With PET-OMat-S (machine-learned potential), we obtain for SrPdAgSi2 in I-4m2 a bulk modulus of 83 GPa.

Calculations on MnFe2Co2 in Fmmm with MACE-MPA-0 (machine-learned potential) yield a bulk modulus of 152 GPa.

With PBEsol, we obtain for IrNiSi in F-43m a bulk modulus of 233 GPa.

With PBEsol, we obtain for Zr4RhGa in I422 a bulk modulus of 130 GPa.

Calculations on Mg4Pt2Ag in R-3m with PET-MAD-S 1.6 (machine-learned potential) yield a bulk modulus of 79 GPa.

Calculations on K2HfZrO6 in Cm with HSE06 yield a bulk modulus of 110 GPa.

Calculations on Be2SnGeP4 in I-4 with r2SCAN yield a bulk modulus of 85 GPa.

Calculations on RbScGeCl6 in P312 with PBEsol yield a bulk modulus of 17 GPa.